Calculated properties

| Formula | Case | Method | Remark | Result |
|---|---|---|---|---|
| aqueous-phase Ge–O bond scission by F⁻ in the Ge(OH)F₂-OSiH₃ model cluster for the oxide of SiGe | 3 added explicit waters, c(etchant) = 1 mol/L, along the associative path | LC-ωPBE-D3(BJ)/SMD//B3LYP-D4 | this method missed its lab check | G(INT4, adduct) − G(separated reactants) at 25 °C -12.6 kJ mol⁻¹; Gibbs energy change from the separated reactants to the fifth transition state (Ge–O bond rupture) at 25 °C -0.7 kJ mol⁻¹; ΔG(separated reactants → product complex) at 25 °C -20.3 kJ mol⁻¹ |
| HF₂⁻-mediated Si–Ge bond scission in the SiGe model cluster Si(OH)F₂-GeH₃ in water | 3 added explicit waters, c(etchant) = 1 mol/L, along the associative path | r2SCAN-D4/SMD//B3LYP-D4 | this method missed its lab check | ΔG_INT4 relative to infinitely separated reactants (bond cleaved, new group on the centre), 25 °C -12.5 kJ mol⁻¹; ΔG(separated reactants → product complex) at 25 °C -120.7 kJ mol⁻¹ |